monoclinic SnSr<sub>2</sub>Te<sub>2</sub>S<sub>2</sub> (space group P2<sub>1</sub>/m, No. 11) | r2SCAN+rVV10 shifted to the HSE06 gap | static index of refraction (electronic only) 2.66 | clamped-ion dielectric permittivity ε(∞) 7.09 | real part of the complex refractive index at 589 nm 3.41 | zero-frequency electronic birefringence Δn(0) 0.506 | birefringence Δn at 589 nm 1.977 | direct absorption edge (α = 1 μm⁻¹) 1.63 eV